DFT results

Fe2V2O7 in Fdd2, #43 was studied in PBE+U, where its volume equals 14 Å³ per atom.

TiSiO4 in P2, #3 was studied in SevenNet-0 (machine-learned potential), where its volume equals 17 Å³ per atom.

Within rigid-ion Morse (force field), MgCo2O3 in Imm2, #44 (remark: not the ground state) is found to have a volume of 12 Å³ per atom.

La2ScAl3O9 in Cmmm (at 2 GPa) was studied in DFT-PBE, where its volume equals 11 Å³ per atom.